Simulation summary

formula	case	theory	remark	¹⁷O isotropic hfcc [MHz]	smallest-magnitude principal value of the ¹⁷O hyperfine tensor [MHz]	¹⁷O HFC tensor principal value of intermediate magnitude [MHz]	principal ¹⁷O HFCC (largest in magnitude) [MHz]
amorphous form of InGaZnO4	O atom (neighbours Zn at 1.95 Å (which has 4 O), Ga at 1.95 Å (5 O), In at 2.15 Å (5 O), Zn at 2.22 Å (4 O); 2.44 Å from the defect) at interstitial H (charge 0; as H on metal; nearest metals Zn at 1.6 Å, In at 2.0 Å, Zn at 2.5 Å, Zn at 2.7 Å and Ga at 3.0 Å)	LAK on r²SCAN geometries	a learned potential made the glass; the structure isn't a minimum in HSE06; this form is never the stable one in HSE06	-34.7	-18.0	-18.3	-67.7